Simulation summary

rev-vdW-DF2 predicts that Al(CH3CH(CH2)CH3)(MeCp) adsorbed on Al/Sc-terminated Al3Sc(111) (remark: some starts fell apart, so it may be short-lived) has a shortest Al(adsorbate)–Al(surface) bond length of 2.63 Å, a minimum adsorbate–surface Al–Sc distance of 2.83 Å, a minimum adsorbate–surface C–Sc distance of 2.71 Å, a max. Al-C bond length (adsorbate) of 2.08 Å and a maximum C–C bond distance in the adsorbate of 1.54 Å.